Crystal & Functional & Remark & Result \\
\hline
Fe(110) on ZnO(11−20) (wurtzite structure) & r2SCAN+rVV10 with HSE06 band edges & - & electron barrier -0.04 eV \\
Ta(110)/monolayer HfSe2 junction & r2SCAN+rVV10 with HSE06 band edges & the sheet didn't stay whole; this method failed a lab check: a barrier's change between two contacts, against spectra & electron barrier 0.397 eV; hole barrier 0.739 eV \\